Within r2SCAN meta-GGA, MgCo2AsP (Cm) is found to have a formation energy of -0.38 eV/atom.
Within r2SCAN meta-GGA, ZnNiN (No. 123) is found to have a formation energy of 0.16 eV/atom.
Within SevenNet-0 (machine-learned potential), CuO$_2$ (No. 141) (remark: doubtful: it includes the strain energy of another functional's geometry) is found to have a formation energy of -0.06 eV/atom.
VPd (No. 123) was studied in SCAN (remark: doubtful: it includes the strain energy of another functional's geometry), where its formation energy equals -0.26 eV/atom.
Mn5NiCu4 (P3m1) was studied in r2SCAN meta-GGA (remark: not the ground state; doubtful), where its formation energy equals 0.13 eV/atom.
Within GGA-PBEsol, Pb3Hg2Sn3S8 (Cm) is found to have a formation energy of -0.39 eV/atom.
C$_6$H$_6$GaIO$_2$ (No. 2) was studied in rVV10, where its formation energy equals -0.36 eV/atom.
Within r2SCAN+rVV10, Y2Cd3Si2 (C2/m) is found to have a formation energy of -0.49 eV/atom.